Compound & Symmetry & Method & Magnetic moment per atom [μB per atom] \\
\hline
Hg2SrKSb2 & P-3m1, trigonal & r2SCAN meta-GGA & 0.00 \\